When In2CS (I-42d) is calculated with DFT-PBEsol, the CBM effective mass is 0.07 m_0. When Ag3Pt (I4/mmm, no. 139) is calculated with DFT-r2SCAN, the DOS near EF (about ±0.2 eV) is 0.268 states/eV per atom, the mean carrier speed at the Fermi energy is 10.09 10⁵ m/s, the Drude ħω_p (rms average over x, y and z) is 6.659 eV, the in-plane Drude plasma frequency is 6.695 eV, the intraband plasma frequency ωp (E ∥ c) is 6.586 eV and the bulk resistivity × MFP, directional mean is 11.85 10⁻¹⁶ Ω m². We ran optB88-vdW on Y2InSn (Amm2, no. 38) and found that its DOS near EF (about ±0.2 eV) is 0.755 states/eV per atom and its mean carrier speed at the Fermi energy is 3.447 10⁵ m/s. We ran PET-OMat-S (machine-learned potential) on AuAgIn2O4 (P-6m2, no. 187) (at 4 GPa) and found that its atomic volume is 14.8 Å^3/atom.